DFT results

N bound to the Si vacancy in Ni₃Si (space group #221) (N next to 1 Si and 4 Ni, including the vacancy's formation, N taken from NH3 with release of H2, removed Si referred to the pure element) was studied in DFT (r2SCAN) (remark: not checked against measurements), where its energy of solution ΔE_sol (ZPE not included) equals 5.54 eV and its ZPE-corrected solution energy equals 5.13 eV.
Within optB88-vdW on rev-vdW-DF2 geometries, an ordered monolayer of the sulfonic acid C18H38O3S (R-SO3H → RSO3* + H*, R = octadecyl, H* on a surface anion) on bare monoclinic WO3(001) (3.69 molecules per nm², 2 per cell) (remark: this kind of calculation missed its lab check; such changes were mostly too negative) is found to have a work function change upon coating (vacuum level shift, no band bending) of 0.00 eV.
Within scalar-relativistic PBE0, the isolated neutral Y–Au diatomic system (lowest electronic state found, classical scattering by the repulsive part of the potential, by centre-of-mass energy) (remark: not checked against measurements) is found to have a cross section for momentum transfer at an energy of 100 eV of 5.14 Å², a cross section for momentum transfer at an energy of 300 eV of 3.38 Å², a cross section for momentum transfer at an energy of 1000 eV of 1.98 Å² and a cross section for momentum transfer at an energy of 3000 eV of 1.09 Å².
Within r2SCAN ΔSCF, an O atom (of a hydroxyl; neighbours Zn at 1.91 Å (which has 4 O), Ga at 2.13 Å (5 O), In at 2.31 Å (6 O); H at 0.979 Å; 0.98 Å from the defect) at interstitial H (charge +1; as a hydroxyl; nearest metals Zn at 2.2 Å, In at 2.5 Å, In at 2.6 Å, Ga at 2.6 Å and In at 2.7 Å) in amorphous InGaZnO₄ (a-InGaZnO₄) (remark: a learned potential made the glass; without the cell's charged background, about 0.2 eV higher per unit of positive charge) is found to have a ΔEB(O 1s) with respect to the pristine-film O average of 1.96 eV.
the aqueous oxidation of the Si-H bond of Si(SiH3)3-H (a cluster model of silicon) by peracetic acid with HF (3 further explicit waters, etchant at 1 mol/L, its parts already together, one-step oxidation) was studied in ωB97M-V/SMD//B3LYP-D4 (remark: this method missed its lab check; B3LYP-D4 and ωB97M-V disagree, so the saddle may be misplaced; probably too high, as this functional overestimates saddles with a long O-O bond), where its maximum Gibbs energy rise from the reactants or any minimum to a later transition state at 25 °C equals 140.5 kJ mol⁻¹ and its log10 of the per-bond transition state theory rate in s⁻¹ at 25 °C with 1 M preformed etchant complex equals -11.8.
Within ωB97M-V//ωB97X-D3(BJ), the gas-phase dissociative electron attachment e⁻ + c-C4HF7 → C4HF6 (SMILES F[C]1C(F)C(F)(F)C1(F)F) + F⁻ (parent molecule: heptafluorocyclobutane) (remark: not checked against measurements) is found to have a 0 K thermochemical limit for the reaction of 1.59 eV.
NiSi (110) (space group #62) (outer planes as cut: Si/Ni2/Si/Si at depths of 0.0/0.5/1.0/1.4 Å, axes: 5.2 × 3.4 × 5.6 Å) was studied in RPBE//rev-vdW-DF2 (remark: not checked against measurements), where its E_surf equals 1.71 J m⁻².
the gas-phase dissociative electron attachment e⁻ + RuOF2 → RuF2⁻ + O was studied in r2SCAN-D4//ωB97X-D3(BJ) (remark: not checked against measurements), where its 0 K thermochemical limit for the reaction equals 2.58 eV.